Simulation summary

| crystal | system | method | remark | highest filled level relative to the polar Pca21 phase's (aligned at the anions) [eV] | lowest empty level relative to the polar Pca21 phase's (aligned at the anions) [eV] |
|---|---|---|---|---|---|
| gallium and vanadium co-doped Hf0.5Zr0.5O2, monoclinic P21/c polymorph, 9.38% and 9.38% of cation sites respectively | stress-free, one quasi-random Hf13Zr13Ga3V3O64 cell | HSE06 on r2SCAN+rVV10 geometries | not checked against measurements | 0.11 | 0.32 |
| antipolar orthorhombic (Pbca) ZrO2 with Ge on 3.12% of the cation sites and Sn on 3.12% of the cation sites | stress-free, one quasi-random Zr30GeSnO64 cell | HSE06 on r2SCAN+rVV10 geometries | not checked against measurements | 0.07 | -0.24 |
| aluminum and vanadium co-doped Hf0.5Zr0.5O2, monoclinic P21/c polymorph, 9.38% and 9.38% of cation sites respectively | stress-free, one quasi-random Hf13Zr13Al3V3O64 cell | HSE06 on r2SCAN+rVV10 geometries | not checked against measurements | 0.08 | 0.35 |
| ZrO2 in the monoclinic P21/c phase, Al substituting on 6.25% of cation sites and Cl on 3.12% of anion sites | stress-free, one quasi-random Zr30Al2O62Cl2 cell | HSE06 on r2SCAN+rVV10 geometries | not checked against measurements | -0.08 | -0.13 |
| nonpolar orthorhombic Pbcn polymorph of HfO2 at an Tm cation fraction of 6.25% and a compensating O-vacancy site fraction of 1.56% | stress-free, one quasi-random Hf30Tm2O63 cell | HSE06 on r2SCAN+rVV10 geometries | not checked against measurements; 4f levels left out | -0.32 | -0.24 |
| monoclinic P21/c Hf0.75Zr0.25O2 doped with 6.25% Si on the cation sites | stress-free, one quasi-random Hf23Zr7Si2O64 cell | HSE06 on r2SCAN+rVV10 geometries | not checked against measurements | 0.01 | -0.16 |
| monoclinic (P21/c) HfO2 with N on 1.56% of the anion sites and H on 1.56% of the anion sites | stress-free, Hf32O62NH cell | HSE06 on r2SCAN+rVV10 geometries | not checked against measurements | -0.11 | -0.17 |
| HfO2 in the monoclinic P21/c phase, Al substituting on 6.25% of cation sites and H on 3.12% of anion sites | stress-free, one quasi-random Hf30Al2O62H2 cell | HSE06 on r2SCAN+rVV10 geometries | not checked against measurements | 0.30 | -0.09 |
| non-polar orthorhombic (Pbcn) ZrO2 with Sc on 3.12% of the cation sites and Cl on 1.56% of the anion sites | stress-free, one quasi-random Zr31ScO63Cl cell | HSE06 on r2SCAN+rVV10 geometries | not checked against measurements | -0.26 | 0.10 |
| Y/W co-doped tetragonal HfO2 (P42/nmc) with 12.5% Y and 6.25% W on the cation sites | stress-free, one quasi-random Hf26Y4W2O64 cell | HSE06 on r2SCAN+rVV10 geometries | not checked against measurements; the tetragonal cell is distorted, and is tetragonal only on average | -0.07 | 0.64 |
| Y/P co-doped tetragonal Hf0.5Zr0.5O2 (P42/nmc) with 3.12% Y and 3.12% P on the cation sites | stress-free, one quasi-random Hf15Zr15YPO64 cell | HSE06 on r2SCAN+rVV10 geometries | not checked against measurements | -0.27 | 0.14 |